{"formula": "HfSnS4", "sg": "C2/m", "xc": "r2SCAN+D3(BJ)", "hole eff. mass (directional harmonic avg.) [mₑ]": 0.789}
{"formula": "CoNi3Si8", "sg": "#65", "case": "biaxial ε∥ = +2.25%, (010) plane", "xc": "LAK", "density of states within about 0.4 eV of the Fermi energy [states/eV per atom]": 0.163}
{"formula": "PNO2F6", "sg": "C2/m", "case": "-2% biaxial strain in the (001) plane", "xc": "rev-vdW-DF2", "volume [Å³/atom]": 11}
{"formula": "Hf2Mn4Al3", "sg": "#164", "case": "alternating spin-up and spin-down (11-20) planes", "xc": "PBEsol+SOC", "density of states within about 0.4 eV of the Fermi energy [states/eV per atom]": 0.883, "highest spin moment of any atom [Bohr magnetons]": 1.483, "maximum absolute site-resolved orbital moment m_orb [Bohr magnetons]": 0.007, "ΔE vs. FM start [meV per Mn atom]": 32.31}
{"formula": "Sr2Ti2Sb2OF2", "sg": "#139", "case": "(001) biaxial strain, ε∥ = +2.25%, ε⊥ = 0", "xc": "PBEsol", "remark": "without LO-TO splitting", "highest Γ-point phonon frequency [cm⁻¹]": 413}
{"formula": "Au3Ga2", "sg": "#164", "xc": "PBEsol", "formation enthalpy [eV per atom]": -0.2}
{"formula": "Ti6CoS2", "sg": "P-62m", "xc": "PBEsol+DMFT", "maximum long-time d-shell magnetic moment in the paramagnetic phase [Bohr magnetons]": 0.153, "largest instantaneous d-shell magnetic moment [Bohr magnetons]": 1.630, "QP mass enhancement": 1.214}
{"formula": "Cr2Ni2AgAu3", "sg": "#69", "case": "at the lattice parameters of Cr2Pd2AgAu3", "xc": "HSE06", "remark": "doubtful", "G_VRH [GPa]": 33.35, "Hill-averaged Young's modulus [GPa]": 89.79, "Poisson's ratio (Hill)": 0.346, "longitudinal sound velocity vl (polycrystalline) [km/s]": 3.492, "shear sound speed (polycrystalline) [km/s]": 1.693, "ΘD (elastic) [K]": 222.9}
{"formula": "ZrTaSi", "sg": "#189", "xc": "SevenNet-l3i5 (machine-learned potential)", "elastic stiffness constant C44 [GPa]": 54.62, "Poisson's ratio (Hill)": 0.363, "longitudinal sound velocity vl (polycrystalline) [km/s]": 4.828, "shear sound speed (polycrystalline) [km/s]": 2.237, "ΘD (elastic) [K]": 286.0}
{"formula": "Ga2B3NAs4", "sg": "#160", "case": "at the lattice parameters of Ga2B3NP4", "xc": "BLYP", "theoretical VBM–CBM gap [eV]": 0.0}
{"formula": "NiAg3", "sg": "#194", "xc": "HSE06", "theoretical VBM–CBM gap [eV]": 0.0}
{"formula": "L12 Fe3Ga", "sg": "Pm-3m", "case": "+2% uniaxial strain along [110]", "xc": "HSE06", "theoretical VBM–CBM gap [eV]": 0.0}
{"formula": "ZrPdGe", "sg": "#186", "xc": "r2SCAN", "formation enthalpy [eV per atom]": -0.9}
{"formula": "BiSF", "sg": "#186", "xc": "HSE06+D3(BJ)", "volume [Å³/atom]": 21}
{"formula": "BaNiPb3", "sg": "I4mm", "case": "on the lattice of BaNiSn3", "xc": "r2SCAN", "mean NN distance [Å]": 2.746, "mean first-shell distance ⟨R⟩ for the Pb site [Å]": 2.582}
{"formula": "Fr8Pd4SbAs3", "sg": "#44", "xc": "PBEsol", "volume [Å³/atom]": 38}
{"formula": "NiAgIr6", "sg": "#123", "xc": "PBEsol+DMFT", "maximum long-time d-shell magnetic moment in the paramagnetic phase [Bohr magnetons]": 0.278, "largest instantaneous d-shell magnetic moment [Bohr magnetons]": 1.084, "QP mass enhancement": 1.117}
{"formula": "Y3Au4As4", "sg": "#71", "xc": "r2SCAN", "formation enthalpy [eV per atom]": -0.7}
{"formula": "MnFe3Al4", "sg": "#123", "xc": "r2SCAN+rVV10", "elastic stiffness constant C44 [GPa]": 137.6, "Poisson's ratio (Hill)": 0.226, "longitudinal sound velocity vl (polycrystalline) [km/s]": 7.025, "shear sound speed (polycrystalline) [km/s]": 4.182, "ΘD (elastic) [K]": 599.0}
{"formula": "Pd3Sb2", "sg": "Ibam", "xc": "r2SCAN", "volume [Å³/atom]": 19}
{"formula": "Bi2PTe3", "sg": "#8", "xc": "rVV10", "density of states within about 0.4 eV of the Fermi energy [states/eV per atom]": 0.207}
{"formula": "ScNbNi4Al2", "sg": "#187", "xc": "SevenNet-l3i5 (machine-learned potential)", "remark": "without LO-TO splitting", "highest Γ-point phonon frequency [cm⁻¹]": 340}
{"formula": "CuZr2Sb3", "sg": "#115", "case": "(001) biaxial strain, ε∥ = +2%, ε⊥ = 0", "xc": "PBEsol", "theoretical VBM–CBM gap [eV]": 0.0}
{"formula": "C8H7BrO2", "sg": "#2", "case": "4 GPa", "xc": "r2SCAN+D3(BJ)", "remark": "doubtful: two programs disagree under rVV10", "hole eff. mass (directional harmonic avg.) [mₑ]": 2.079}